DFT results

Formula & Space group & Method & Result \\
\hline
niobium ruthenium boride Nb$_{3}$RuB$_{7}$ & Cmcm, #63 & DFT-r2SCAN & Nb 4d projected DOS at the Fermi level (states/eV per Nb atom) 0.51; Ru 4d projected DOS at the Fermi level (states/eV per Ru atom) 0.43; B 2p projected DOS at the Fermi level (states/eV per B atom) 0.089 \\
barium lanthanum telluride Ba$_{2}$LaTe$_{3}$ & P$\bar{3}$m1, #164 & r²SCAN+rVV10 & visible transmittance T$_{vis}$ at a film thickness of 10 nm 90 %; spectral width of the indefinite-permittivity range 0.19 eV; mean imaginary dielectric constant ε₂ due to interband transitions at wavelengths of 800 to 2500 nm 6.3 \\
AlCl3 & R-3 & r²SCAN+rVV10 & electron density-of-states effective mass 1.3 mₑ; effective density of states at the conduction band edge at 300 K 3.7e+19 per cm³; CB1–CB2 separation 0.83 eV; m$_{h}$ 4.3 mₑ; hole DOS effective mass 18 mₑ; valence band effective density of states N$_{v}$ at 300 K 1.8e+21 per cm³ \\
monoclinic WO$_{2}$ & - & r²SCAN+U & stiffness coefficient c$_{11}$ 263 GPa; stiffness coefficient c$_{12}$ 186 GPa; stiffness coefficient c$_{13}$ 176 GPa; stiffness coefficient c$_{22}$ 394 GPa; stiffness coefficient c$_{23}$ 279 GPa; stiffness coefficient c$_{33}$ 356 GPa \\